Calculated properties

With r2SCAN meta-GGA, we obtain for Cr replacing Ir in iridium monosilicide [Pnma, No. 62] a partial charge on chromium from Bader analysis of 0.83 e, a magnetic moment on the Cr atom of 2.79 Bohr magnetons, a V_rel of 0.1 Å³, a shortest chromium-silicon distance of 2.47 angstrom and a shortest chromium-iridium distance of 2.76 angstrom. With r2SCAN meta-GGA, we obtain for Cr diffusion by exchange with a vacancy in ScAl [Pm-3m, No. 221] (substituting for Al, as a complex with a vacant Al site) a Bader charge of Cr in the lowest-energy configuration of -0.86 e, a μ(Cr) in the lowest-energy state of 3.47 Bohr magnetons, a relaxation volume in the lowest-energy state of -1.8 Å³, a d_min(Cr-Sc) in the lowest-energy configuration of 2.91 angstrom and a d_min(Cr-Al) in the lowest-energy configuration of 3.32 angstrom. Calculations on interstitial Cr diffusion in ditungsten nitride [I4_1/amd, No. 141] with r2SCAN meta-GGA yield a Bader charge of Cr in the lowest-energy configuration of 0.30 e, a μ(Cr) in the lowest-energy state of 0 Bohr magnetons, a relaxation volume in the lowest-energy state of 18.1 Å³, a d_min(Cr-N) in the lowest-energy configuration of 2.08 angstrom and a d_min(Cr-W) in the lowest-energy configuration of 2.20 angstrom.